Calculated properties

formula  symmetry  system  measured  theory  remark  result
diamond cubic elemental tin  -  -  -  PBEsol  -  DOS near EF (about ±0.4 eV) 0.096 states/eV per atom
monoclinic Cd2Zn4STe5  Cm  -  -  PBEsol  -  formation enthalpy -0.43 eV atom⁻¹
RhPd2Cu5  I4/mmm  (100) surface, 5.7 Å film  -  PET-MAD-S 1.6 (machine-learned potential)  -  surface energy per unit area 1.80 J m⁻²
AuSn  Pnma  (001) surface, 5.6 Å film  -  r2SCAN  -  surface energy per unit area 0.50 J m⁻²
tetragonal indium monoarsenide (InAs)  P42/mnm  (001) face, 4.3 Å film  InAs (F-43m): surface energy 0.43 J/m² (single crystal, (110) face, indentation)  WC  doubtful: it includes the strain energy of another functional's geometry  surface energy per unit area 0.45 J m⁻²
tetragonal indium mononitride (InN)  P42/mnm  -  InN (P63mc): Vickers hardness 11.2 GPa; InN (wurtzite, P63mc): Debye temperature 660 K (calorimetric, calorimetry)  PET-MAD-S 1.6 (machine-learned potential)  -  c44 46.02 GPa; Hill-averaged Poisson ratio 0.342; Vickers hardness predicted by an empirical model 6.933 GPa; polycrystalline longitudinal elastic wave velocity vl 5.387 km s⁻¹; shear sound speed (polycrystalline) 2.638 km s⁻¹; θD^el 348.5 K
tetragonal HfPd4In3  I4/mmm  (100) face, 9.3 Å film  -  HSE06  -  DOS near EF (about ±0.2 eV) 0.367 states/eV per atom
orthorhombic Ni2SnAs  Pmmn  In dopant on a Sn site (In_{Sn}), 1 in 8  -  r2SCAN  -  DOS near EF (about ±0.4 eV) 0.501 states/eV per atom